First-principles data

r2SCAN+D3(BJ)-ATM gives tetragonal Sn5Mg2 in P4/mbm (remark: doubtful) a density of states within about 0.4 eV of the Fermi level of 0.427 states/eV per atom.
HSE12s gives tetragonal ZnRh3 in I4/mmm a density of states within about 0.4 eV of the Fermi level of 0.549 states/eV per atom.
HSE06 gives the neutral Va_Ge defect in monoclinic Zn4Ba3Ge2 in C2/m (periodic cell with 27 atoms) (remark: doubtful: the average over energy may be far from the value at the Fermi level itself, and can even change the other way) a density of states within about 0.4 eV of the Fermi level of 0.514 states/eV per atom.
r2SCAN+SOC predicts that Cl substituting for B in PtB in R-3m (1 in 14) has a density of states within about 0.4 eV of the Fermi level of 0.257 states/eV per atom.
r2SCAN predicts that the Zr_Mo defect (6-fold site) in monoclinic Mo5Si3 in C2/c (1 of 20 replaced) has a density of states within about 0.4 eV of the Fermi level of 0.596 states/eV per atom.
LDA gives the neutral Va_C defect (next to 6 Ti) in trigonal Ti3ZrC2S2 in P3m1 (periodic cell with 32 atoms) a density of states within about 0.4 eV of the Fermi level of 0.440 states/eV per atom.
optB88-vdW predicts that the neutral S_i defect in monoclinic In5Te2SeS2 in C2/m (periodic cell with 30 atoms) has a density of states within about 0.4 eV of the Fermi level of 0.346 states/eV per atom.
HSE06 predicts that the Sn_Se defect in B1 CdSe (1 of 16 replaced) (remark: doubtful: the average over energy may be far from the value at the Fermi level itself, and can even change the other way) has a density of states within about 0.4 eV of the Fermi level of 0.244 states/eV per atom.
PBEsol gives rhombohedral Zn2Co3Ge2 in R-3m a density of states within about 0.4 eV of the Fermi level of 0.700 states/eV per atom.
HISS gives the Rb_Cs defect in tetragonal WCs2ClBr5 in I4mm (1 of 8 replaced) (remark: doubtful: it relaxed to a cell whose proportions differ from the given one's by over 8%) a density of states within about 0.4 eV of the Fermi level of 0.008 states/eV per atom.
HSE06 gives the neutral Va_Si defect (4-fold site) in a sheet of Si2Te3 (periodic cell with 30 atoms) a density of states within about 0.4 eV of the Fermi level of 0.289 states/eV per atom.
PBEsol gives the Au_Ru defect in rhombohedral Ga4Ir2RuSr in R-3m (1 of 4 replaced) a density of states within about 0.4 eV of the Fermi level of 0.388 states/eV per atom.
r2SCAN gives the Cu_Co defect (16-fold site) in cubic Co5Hf in F-43m (1 of 20 replaced) a density of states within about 0.4 eV of the Fermi level of 0.986 states/eV per atom, a spin polarisation near the Fermi level of -61.95 %, a net spin moment of the cell of 28.05 μB and a largest spin moment on one atom of 1.861 μB.
PBEsol gives a neutral Zr vacancy in ZrNiGe2 in P4/nmm (32-atom cell) a density of states within about 0.4 eV of the Fermi level of 0.612 states/eV per atom.
r2SCAN predicts that the neutral Cr_Ni defect in tetragonal Cr2NiTe4 in I4_1/amd (periodic cell with 28 atoms) (remark: doubtful) has a density of states within about 0.4 eV of the Fermi level of 0.522 states/eV per atom, a spin polarisation near the Fermi level of 42.04 %, a net spin moment of the cell of 24.71 μB and a largest spin moment on one atom of 3.693 μB.
r2SCAN+D3(BJ) predicts that the neutral In_Mg defect in tetragonal AlInMg in I4mm (periodic cell with 27 atoms) has a density of states within about 0.4 eV of the Fermi level of 0.424 states/eV per atom.
HSE06 predicts that monoclinic BiPd8P3 in Cm has a density of states within about 0.4 eV of the Fermi level of 0.254 states/eV per atom.
r2SCAN+rVV10+SOC predicts that the Ni_Co defect in hexagonal Co3CeB2 in P6/mmm (1 of 18 replaced) has a density of states within about 0.4 eV of the Fermi level of 0.699 states/eV per atom.
r2SCAN+D3(BJ) gives the neutral Va_Te defect (site 3 of 5) in monoclinic In2Sb2SeTe5 in Cm (periodic cell with 30 atoms) (remark: doubtful: the average over energy may be far from the value at the Fermi level itself, and can even change the other way) a density of states within about 0.4 eV of the Fermi level of 0.155 states/eV per atom.
r2SCAN gives the Al_Ga defect in cubic SnGaCo in F-43m (1 of 8 replaced) a density of states within about 0.4 eV of the Fermi level of 0.679 states/eV per atom.
PBEsol gives A15 SnV3 a density of states within about 0.4 eV of the Fermi level of 1.373 states/eV per atom.
r2SCAN-L predicts that the neutral Pb_Zr defect (17-fold site) in hexagonal Pb3Zr5O in P6_3/mcm (periodic cell with 36 atoms) has a density of states within about 0.4 eV of the Fermi level of 0.520 states/eV per atom.
HISS gives the In_Mg defect (next to 2 Ag, 6 Au and 6 Mg) in monoclinic Ag2Au2Mg3 in C2/m (1 of 12 replaced) a density of states within about 0.4 eV of the Fermi level of 0.230 states/eV per atom.
optB88-vdW gives the Bi_Sn defect in hexagonal SnTi2 in P6_3/mmc (1 of 12 replaced) (remark: doubtful: the average over energy may be far from the value at the Fermi level itself, and can even change the other way) a density of states within about 0.4 eV of the Fermi level of 0.977 states/eV per atom.